First-principles data

We ran GGA-PBEsol on Co3Pd (Imm2) (↑↓↑↓ spin stacking of (100) planes) and found that its average DOS within approximately ±0.4 eV of the Fermi level is 1.847 states/eV per atom and its largest local spin magnetic moment μ_spin is 1.791 μB. We ran HSE06@PBE on CsAgF2 (P4/mmm) and found that its calculated smallest direct gap is 3.745 eV. When Ti2IrPtSi4 (Pm) is calculated with MACE-MPA-0 (machine-learned potential), the average volume per atom is 14 Å3/atom. We ran GGA-PBEsol on BaB6 (Pm-3m) and found that its lowest ω_opt(Γ) (< 0 if imaginary) is 187.6 cm^-1. We ran PW91 on beta-tin Ge (I41/amd) and found that its average DOS within approximately ±0.2 eV of the Fermi level is 0.414 states/eV per atom and its Fermi-surface average of v_F is 13.18 10⁵ m/s. When KScCd2F8 (Cm) (uniaxial [010] strain of +1.5%) is calculated with GGA-PBE, the calculated smallest direct gap is 3.619 eV. When ZnFeSe2 (P-4m2) (-1% uniaxial strain along [001]) is calculated with rev-vdW-DF2, the largest local spin magnetic moment μ_spin is 2.836 μB, the strain energy E_s is 0.164 meV atom⁻¹ and the uniaxial normal stress (compression negative) is -0.218 GPa. When Cs3Mg2NiF9 (P63/mmc) is calculated with r²SCAN, the total magnetic moment per atom is 0.1 μB per atom.